First-principles data

[Co(C6H6O7)(H2O)3](aq), octahedral, quartet, ligand bound by 1 alcohol OH and 2 carboxyl O, protonated at carboxyl O and coordinated alcohol O; ligand, in any protonation state: citrate; B3LYP-D4/C-PCM with no outer waters; shortest distance from Co to a coordinated carboxyl O atom: 2.043 Å; longest bonded Co–O(carboxy) distance: 2.062 Å; bond length from Co to the ligand's alcohol OH: 2.151 Å; shortest cobalt–water bond length: 2.133 Å; max. cobalt–water bond length r(Co–O_w): 2.149 Å